First-principles data

At the DD-RSH-CAM level, interstitial Fe in Al2MgO4 spinel (#227) (remark: a lower state may be missing; a charge may not be stable; the carriers may be the host's own; this method missed its lab check) shows a highest stable charge of 4 e.
According to HSE06, Nb incorporated on the Pb sublattice in rhombohedral O6Pb2TiZr (#160) (lattice site of multiplicity 3 and Wyckoff letter a, bonded to 9 O, bond lengths averaging 2.77 Å) (remark: a lower state may be missing) has a highest stable charge of 3 e.
At the DD-RSH-CAM level, interstitial K in AlSb (remark: a lower state may be missing; this method missed its lab check) shows a highest stable charge of 1 e and a lowest stable charge of 0.00 e.
According to DD-RSH-CAM, Hf incorporated on the In sublattice in cubic Al3As4In (#215) (atomically ordered alloy) (remark: a further charge may be stable; this method missed its lab check) has a highest stable charge of 1 e and a lowest stable charge of 0.00 e.
According to HSE06, interstitial Ni in cubic Al8As7Sb (#216) (atomically ordered alloy) (remark: a lower state may be missing; this method missed its lab check) has a highest stable charge of 1 e and a lowest stable charge of 0.00 e.
At the HSE06 level, Cd incorporated on the Ga sublattice in luzonite-type AlAs4Ga3 (atomically ordered alloy) (remark: not checked against measurements) shows a highest stable charge of 0.00 e and a lowest stable charge of -1 e.
According to DD-RSH-CAM, Rh incorporated on the Pb sublattice in tetragonal O3PbTi (remark: a charge may not be stable) has a highest stable charge of 2 e.
At the r2SCAN with HSE06 band edges level, As incorporated on the Ga sublattice in cubic Al3GaP4 (#215) (atomically ordered alloy) shows a highest stable charge of 2 e and a lowest stable charge of 0.00 e.
According to DD-RSH-CAM, Au incorporated on the Mo sublattice in 2H-MoSe2 (remark: a further charge may be stable) has a highest stable charge of 1 e.
According to DD-RSH-CAM, C on Te's site in BiSbTe3 (P2/m) (an ordered alloy, on the 1a site with 4 Sb + 2 Bi neighbours at a mean 3.21 Å) (remark: a further charge may be stable; this method missed its lab check) has a highest stable charge of 0.00 e and a lowest stable charge of -2 e.
At the DD-RSH-CAM level, Re on Mg's site in Mg3CdTe4 (P-43m) (an ordered alloy) (remark: a charge may not be stable) shows a highest stable charge of 3 e and a lowest stable charge of -1 e.
According to DD-RSH-CAM, Co incorporated on the Ga sublattice in tetragonal AlGaSb2 (#115) (atomically ordered alloy) (remark: a further charge may be stable; this method missed its lab check) has a highest stable charge of 0.00 e and a lowest stable charge of -1 e.
According to r2SCAN+rVV10 with HSE06 band edges, Ga incorporated on the Pb sublattice in rocksalt PbSe (#225) (remark: this method missed its lab check) has a highest stable charge of 1 e and a lowest stable charge of -1 e.
According to r2SCAN+rVV10 with HSE06 band edges, Bi incorporated on the Cd sublattice in wurtzite CdSe (#186) (remark: a further charge may be stable) has a highest stable charge of 1 e and a lowest stable charge of 0.00 e.
According to HSE06, Cr incorporated on the Mg sublattice in cubic MgSe4Zn3 (#215) (atomically ordered alloy) (remark: this method missed its lab check) has a highest stable charge of 1 e and a lowest stable charge of -1 e.
At the DD-RSH-CAM level, Br on O's site in B-Ta2O5 (C2/c) (on the 4e site with 2 Ta neighbours at a mean 1.91 Å) (remark: a further charge may be stable; this method missed its lab check) shows a highest stable charge of 7 e.
According to DD-RSH-CAM, I incorporated on the S sublattice in hexagonal CdS (remark: this method missed its lab check) has a highest stable charge of 1 e and a lowest stable charge of 0.00 e.
According to HSE06, Li incorporated on the Ge sublattice in α-quartz GeO2 has a highest stable charge of 3 e and a lowest stable charge of -3 e.
At the HSE06 level, Se incorporated on the As sublattice in cubic Al4AsSb3 (#215) (atomically ordered alloy) (remark: a further charge may be stable; this method missed its lab check) shows a highest stable charge of 1 e and a lowest stable charge of 0.00 e.
At the DD-RSH-CAM level, Nb incorporated on the La sublattice in rhombohedral AlLaO3 shows a highest stable charge of 2 e and a lowest stable charge of -1 e.
At the HSE06 level, Cd incorporated on the Ti sublattice in tetragonal perovskite BaO3Ti (remark: the perfect host is probably unstable at 0 K; a further charge may be stable) shows a highest stable charge of 0.00 e and a lowest stable charge of -2 e.
At the DD-RSH-CAM level, B incorporated on the Mg sublattice in orthorhombic MgO2Zn (#26) (atomically ordered alloy) (remark: a further charge may be stable; this method missed its lab check) shows a highest stable charge of 1 e and a lowest stable charge of 0.00 e.
At the r2SCAN+rVV10 with HSE06 band edges level, Pd on Ga's site in zinc-blende GaSb (F-43m) (remark: a further charge may be stable) shows a highest stable charge of 0.00 e and a lowest stable charge of -2 e.
At the DD-RSH-CAM level, La incorporated on the Cd sublattice in CdTe (remark: this method missed its lab check) shows a highest stable charge of 1 e and a lowest stable charge of 0.00 e.
At the r2SCAN+rVV10 with HSE06 band edges level, Zr incorporated on the Ge sublattice in triclinic Ge4S3Se (#2) (chemically ordered alloy, 2i lattice site, coordination shell of 2 S and 1 Se with mean radius 2.48 Å) (remark: a further charge may be stable) shows a highest stable charge of 2 e and a lowest stable charge of 0.00 e.
According to r2SCAN+rVV10 with HSE06 band edges, Pt incorporated on the Sb sublattice in rhombohedral Sb2Te3 (#166) (remark: a further charge may be stable; this method missed its lab check) has a highest stable charge of 1 e.
According to DD-RSH-CAM, interstitial Co in tetragonal Al2AsSb (#115) (atomically ordered alloy) (remark: a lower state may be missing; a charge may not be stable; a further charge may be stable; this method missed its lab check) has a highest stable charge of 2 e.
According to HSE06, interstitial N in cubic AlGa3P4 (#215) (atomically ordered alloy) (remark: a lower state may be missing; a charge may not be stable; this method missed its lab check) has a highest stable charge of 2 e.
At the r2SCAN with HSE06 band edges level, F incorporated on the S sublattice in sphalerite (SZn) (remark: this method missed its lab check) shows a highest stable charge of 1 e and a lowest stable charge of -1 e.
According to r2SCAN+rVV10 with HSE06 band edges, interstitial Co in InSb (remark: a lower state may be missing; a further charge may be stable; this method missed its lab check) has a highest stable charge of 1 e and a lowest stable charge of 0.00 e.
According to r2SCAN with HSE06 band edges, interstitial Mg in tetragonal AlInP2 (#115) (remark: a further charge may be stable; a lower state may be missing) has a highest stable charge of 2 e.
According to DD-RSH-CAM, Be incorporated on the Si sublattice in orthorhombic CN4Si2 (#41) (remark: a charge may not be stable) has a highest stable charge of 3 e.